Computed values

Q: What does r²SCAN on HSE06 geometries give for a vacancy–H defect pair (v_Al–H_i) in θ-Al2O3 (charge 0, spin 1, on the Al site with 4 O at a mean 1.77 Å, about C1 symmetry, nucleus: O with 3 Al at 1.80 to 1.94 Å, 3.05 Å from the atom with the most spin) (remark: in a test radical the isotropic part was over 25% off the all-electron value)?
A: The isotropic ¹⁷O hyperfine constant A_iso is -36.1 MHz and the anisotropic ¹⁷O hyperfine coupling constant b (A∥ = a + 2b) is -38.9 MHz.

Task: estimate the r²SCAN+rVV10 on rev-vdW-DF2 geometries result for an ordered monolayer of the phosphonic acid C10H6F17O3P (R-PO(OH)2 → RPO3H* + ½ H2, R = 1H,1H,2H,2H-perfluorodecyl) on (0001) face of bare cobalt (3.17 × 10¹⁴ molecules/cm², 1 per cell) (remark: this kind of calculation missed its lab check; such changes were mostly too negative).
Answer: work function shift ΔΦ on coating -0.05 eV

Task: estimate the HSE06 on r²SCAN geometries result for a Ga atom (bonded to 4 O; 3.52 Å from the defect) at an O vacancy (charge 0; the missing O was bonded to 1 Ga and 3 Zn; nearest metals Zn at 1.7 Å, Zn at 1.8 Å, Zn at 1.9 Å, Ga at 3.0 Å and Zn at 3.2 Å) in amorphous oxide of Ga and Zn in the atomic ratio 1:2 (remark: such values missed their lab check; a learned potential made the glass; includes a lasting rearrangement of the glass).
Answer: C_Q(⁷¹Ga) 11.5 MHz

Task: estimate the HSE06 on r²SCAN geometries result for an O atom (bonded to 1 In and 2 Ga; 3.15 Å from the defect) at an O vacancy (charge +2; the missing O was bonded to 3 Ga; nearest metals Ga at 2.2 Å, Ga at 2.5 Å, Ga at 2.6 Å, Ga at 2.8 Å and Ga at 3.1 Å) in amorphous oxide of In and Ga in the atomic ratio 2:1 (remark: such values missed their lab check; a learned potential made the glass; the structure isn't a minimum in HSE06).
Answer: ¹⁷O quadrupole coupling C_Q (eQV_zz/h) 4.52 MHz

Q: What does RPBE on rescaled r²SCAN geometries give for B bound to a monovacancy in Nb (Im-3m) (B adjacent to 11 Nb) (remark: not checked against measurements)?
A: The ZPE-uncorrected E_bind(B_i–vacancy) with attraction taken as positive is 1.21 eV and the zero-point-corrected vacancy binding energy E_bind of interstitial B (ZPE from r2SCAN, positive when binding is favorable) is 1.29 eV.

Q: What does r²SCAN+rVV10 on rescaled rev-vdW-DF2 geometries give for outward diffusion of O at the ferromagnetic Ni(111) surface (O coverage 4.2 nm⁻² (2 per cell), least strongly bound atom, lowest-energy site at depth 2.15–4.3 Å → lowest-energy subsurface site at depth ≤ 2.15 Å, others stay on the surface) (remark: not checked against measurements; not the effective barrier, as the route passes a lower minimum that would trap the atom)?
A: The E_TS − E_IS without zero-point energy is 1.03 eV.

Q: What does HSE06 on r²SCAN geometries give for a Ga atom (bonded to 5 O at 1.83 to 2.06 Å) in amorphous InGaZnO_x (In/Ga/Zn molar ratio 1/4/1) (quenched sample no. 7, free of defects) (remark: such values missed their lab check; a learned potential made the glass; the sign means little, as η is near 1)?
A: The C_Q(⁷¹Ga) is 10.7 MHz.

Task: estimate the HSE06 result for interstitial O near the monoclinic HfO2(001)/amorphous SiO2 interface (5.1 Å into the monoclinic HfO2 from interface 2, bonded to 3 Hf + 1 O at charge +2, bonded to 3 Hf at charge -2) (remark: one site in one model; this method missed its lab check).
Answer: isotropic 17O hyperfine parameter at the most spin-polarized atom in charge state +1 -49.8 MHz

Task: estimate the r2SCAN result for an O atom (bonded to 3 In; to 4 In without the defect; 3.64 Å from the defect) at an O vacancy holding one H (charge -1; as H on metal; the missing O was bonded to 4 In; nearest metals In at 1.6 Å, In at 2.0 Å, In at 2.3 Å, In at 2.7 Å and In at 3.8 Å) in amorphous InGaZnO_x (In/Ga/Zn molar ratio 4/1/1) (remark: not checked against measurements; a learned potential made the glass; it may ionize in a larger cell; metals trap two of the electrons, and in HSE06 such forms are almost never as stable as charge +1; without the cell's charged background, about 0.2 eV higher per unit of positive charge; with the core hole its sign may differ).
Answer: initial-state contribution to the O 1s binding energy shift from the average over O atoms in the defect-free film -0.49 eV and O 1s binding energy shift in the initial-state approximation, relative to the same atom without the defect -0.37 eV

Task: estimate the r2SCAN result for a Zn atom (bonded to 4 O; 3.35 Å from the defect) at interstitial H (charge +1; as a hydroxyl; nearest metals Ga at 2.4 Å, In at 2.6 Å, Zn at 2.9 Å, In at 3.1 Å and In at 3.2 Å) in amorphous InGaZnO_x (In/Ga/Zn molar ratio 5/1/6) (remark: such values missed their lab check; a learned potential made the glass).
Answer: ⁶⁷Zn NQCC (C_Q) -18.2 MHz and EFG asymmetry parameter η 0.76

Task: estimate the RPBE result for Hf at the Cu(111)/TaN(0001) coincidence interface with N-terminated WC-type TaN (Γ = 1/0.66 atoms/nm², 4:3 interface supercell, twisted by 30°, TaN lattice strained -0.6% and -0.6%) (remark: not checked against measurements; an idealized interface, with no sites tried inside the TaN; may depend strongly on the coverage; the two sides sheared, so it depends on the coverage).
Answer: segregation energy at the most stable site, relative to a substitutional site in bulk Cu (negative = favorable segregation) -3.05 eV

Task: estimate the rev-vdW-DF2//r²SCAN+rVV10 result for the removal of one surface atom as Au(g) on initially bare Au(111), after adsorbing 1.1 Cl per nm² (0.87 nm² cell) (remark: not checked against measurements; an upper bound).
Answer: lowest-energy removal cost among the sites examined, any ligands taken off the surface 3.75 eV

Task: estimate the ωB97X-D3(BJ) result for the transition state of the gas-phase ligand exchange VOCl3 + Al(N(CH3)2)3 → VO(N(CH3)2)Cl2 + Al(N(CH3)2)2Cl (singlet pathway, elementary step 1 of 2).
Answer: imaginary-mode wavenumber (magnitude) 70 cm-1 and overall charge on the first reactant's atoms by Hirshfeld (stockholder) partitioning -0.17 e

Q: What does HSE06 ΔSCF give for a C atom (bonded to 4 Si at 1.87 to 1.88 Å; 3.2 Å from the defect's centre; 3.8 Å into the 4H-SiC from the interface at the Si face (0001) of 4H-SiC) at a C vacancy (charge 0; 6.4 Å into the 4H-SiC from the interface at the Si face (0001) of 4H-SiC) in a stack of SiO2/4H-SiC (polar faces) (remark: atoms' shifts narrowly missed their lab check; one small model of the interface)?
A: The defect-induced shift in the C 1s binding energy of the same atom is -0.13 eV.

Task: estimate the r2SCAN result for a Ga atom (neighbours O at 1.76, 1.82, 1.85 and 1.88 Å; nearest metal Ga at 3.05 Å; 2.88 Å from the defect) at an O vacancy (charge +2; the missing O was bonded to 2 Ga; nearest metals Ga at 2.7 Å, Ga at 2.7 Å, Ga at 2.9 Å, Ga at 2.9 Å and Ga at 3.4 Å) in amorphous In-Ga oxide (In:Ga = 1:5) (remark: not checked against measurements; a learned potential made the glass; includes a lasting rearrangement of the glass; without the cell's charged background, about 0.2 eV higher per unit of positive charge; with the core hole its sign may differ).
Answer: initial-state contribution to the Ga 1s binding energy shift from the average over Ga atoms in the defect-free film -0.54 eV and Ga 1s binding energy shift in the initial-state approximation, relative to the same atom without the defect -0.91 eV

Q: What does r²SCAN ΔSCF on r²SCAN+rVV10 geometries give for a surface Zr atom (bonded to 6 O, and to N of the adsorbate; 1.1 Å below the adsorbate-free surface's top heavy atom) beside intact adsorbed Zr(NMe2)4 on hydroxylated monoclinic ZrO2(-111), with 4.5 bridging OH per nm² (coverage 0.75 per nm²) (remark: its lab check passed, but had no case like this; a bond of the surface opens; less sure for a transition metal in a compound)?
A: The XPS chemical shift of Zr 3d5/2 from the substrate component is 0.24 eV, the initial-state part of BE(Zr 3d5/2) − BE(substrate Zr 3d5/2) is 0.33 eV and the final-state (screening) contribution to the Zr 3d5/2 binding energy shift from the substrate line is -0.09 eV.

Q: What does r²SCAN+rVV10 give for a surface O atom (bonded to Ga, and to Si of the adsorbate; 0.5 Å above the adsorbate-free surface's top heavy atom) beside reacted Si2Cl6 (split into Cl4Si2 (on O) and 2 × Cl (on Ga)) on clean β-Ga2O3(010) slab (adsorbate coverage of 0.73 per nm²) (remark: the surface is metastable, as it has a lower form; other products may be lower)?
A: The O-Ga bond distance is 1.85 Å and the oxygen–silicon bond distance to the adsorbate is 1.64 Å.

Task: estimate the r²SCAN+rVV10 result for the band of the rock of CH3 bonded to Si (mixed with the antisymmetric Si-C stretch of CH3 bonded to Si; the 2nd highest in wavenumber of 3 such; 2 modes per cell) at the reacting site after the step O-H* + SiMe3(NMe2) → O-SiMe3* + HNMe2 on SiO2(101) (α-cristobalite, 4.9 single silanols/nm²) (computational cell 1.6 nm² in area) (remark: such values missed their lab check in r2SCAN+rVV10; the product may have lower forms).
Answer: harmonic wave number of the lowest-energy mode in the band 764 cm-1 and upper end of the band's harmonic frequency range 772 cm-1

Q: What does LAK on r²SCAN geometries give for Zn2SnO4 (P4122) with Mo on 25% of the Sn sites (3.1×10²¹ cm⁻³) (periodic array of neutral dopants, at the undoped r2SCAN lattice, no spin-orbit coupling) (remark: not checked against measurements)?
A: The doping-induced shift of the lowest sublevel of the split conduction band edge (majority spin) is 0.241 eV, the percentage spectral weight in the lowest-lying majority-spin level of the split conduction band bottom is 63 %, the doping-induced shift of the second-lowest majority-spin CBM sublevel is 0.382 eV and the share of spectral weight in the second-lowest sublevel of the split CBM, majority spin is 28 %.

Task: estimate the r2SCAN result for interstitial H in amorphous In-Si-O with an In/Si atomic ratio of 5/1 (q = +1, H attached to an O that binds In at 2.14 Å, 2.14 Å and 2.32 Å, with the second-nearest O 1.55 Å from H) (remark: a learned potential made the glass; this method's wavenumbers just missed their lab check).
Answer: O-H stretching mode frequency (harmonic) 2700 cm-1, oxygen–hydrogen bond length 1.015 Å and q_Bader(H) 0.63 e

Q: What does PBEsol on r²SCAN geometries give for the recoil ejection of AlBr from the surface of clean Al(110) surface after addition of 4.4 Br/nm² (kick along the outward normal to the group AlBr as a whole with ligands that it shared with its neighbours, which has 7 Al-Al and 1 Br-Al bonds to the surface and whose Al lies 2.40 Å below the highest atom, 0.90 nm² cell at 0 K) (remark: the same calculation in r2SCAN missed its lab check on differences between elements' cohesive energies)?
A: The frozen-geometry removal energy E_rem of neutral AlBr is 2.76 eV.

Task: estimate the r²SCAN+rVV10 result for the band of the symmetric C-H stretch of CH3 bonded to N (6 modes per cell) at the reacting site after the step Si-H* + Hf(NMe2)4 → Si-Hf(NMe2)3* + HNMe2 on 4H-SiC(0001) slab with one H adsorbed on every first-layer Si atom (computational cell 1.0 nm² in area) (remark: the product may have lower forms).
Answer: intensity-weighted average harmonic wavenumber 2941 cm-1, Morse-estimated fundamental ν_01 2809 cm-1 and ν̃_harm with H replaced by ²H 2113 cm-1

Q: What does r2SCAN give for Si on N's site next to Ti on Si's site in beta-Si3N4 (P63/m) (in its lowest form at each charge) (remark: the spin is unsure; its two charges lie on unlike sites or axes; not checked against measurements)?
A: The (2+/1+) double donor level above the valence band is 1.04 eV, the rate of change with pressure of E_T − E_V for the (+2/+1) level is 93 meV/GPa and the pressure dependence of the (+2/+1) level depth below E_C, d(E_C − E_T)/dP is -79 meV/GPa.

Q: What does optB88-vdW//rev-vdW-DF2 give for CH2CHCH(CH2)O* + O* → CH2CCH(CH2)O* + OH* on Rh(100) (remark: not checked against measurements)?
A: The reaction energy for separately adsorbed reactants and products is 0.24 eV.